Simulation summary

Crystal  Case  Method  Remark  ¹¹⁵In nuclear quadrupole coupling constant (C_Q) [MHz]
amorphous InGaZnO_x (In/Ga/Zn molar ratio 3/2/1)  In atom (bonded to 5 O; to 6 O without the defect; 2.77 Å from the defect) at an O vacancy holding one H (charge -1; as H on metal; the missing O was bonded to 2 In and 2 Ga; nearest metals Ga at 1.6 Å, In at 2.1 Å, Ga at 2.2 Å, In at 2.8 Å and Zn at 3.4 Å)  LAK on r²SCAN geometries  such values missed their lab check, which had only other elements; a learned potential made the glass; it may ionize in a larger cell; metals trap two of the electrons, and in HSE06 such forms are almost never as stable as charge +1  272